We ran HSE06 on Ce3Pt4Ge2Si2 [Immm] (P = 3 GPa) (remark: doubtful: the cells may be in different spin or electronic states, so their differences needn't come from the stated change) and found that its density of states within about 0.4 eV of the Fermi level is 0.469 states/eV per atom and its spin polarisation near the Fermi level is 1.04 %.
When Fe3Pd3Ni2 [Pmmm] is calculated with PBEsol, the calculated band gap is 0.00 eV.
When Bi2Sn3P6 [R3m] is calculated with rSCAN (remark: doubtful: it includes the strain energy of another functional's geometry), the formation energy is 0.11 eV/atom.
We ran r2SCAN on Fe7Co5PtNi [P4mm] (P = 10 GPa) and found that its magnetic moment is 2.20 μB/atom.
When Mg2GdPd [I4/mmm] is calculated with MACE-MPA-0 (machine-learned potential) (remark: doubtful), the shear modulus (Hill average) is 14.14 GPa, the Young's modulus (Hill average) is 39.51 GPa, the highest zone-centre vibration of the computed cell is 250.2 cm⁻¹, the Poisson's ratio (Hill average) is 0.397, the longitudinal speed of sound in a polycrystal is 3.690 km/s and the transverse speed of sound in a polycrystal is 1.528 km/s.
We ran rev-vdW-DF2 on CaMgPF [P4/nmm] and found that its electron effective mass is 0.40 m_e.
We ran r2SCAN on Mg2YTaO6 [R3] and found that its volume is 11.6 Å³/atom.
We ran MN15-L on Ge8H24N6NiO4 [P-1] and found that its largest spin moment on one atom is 1.682 μB.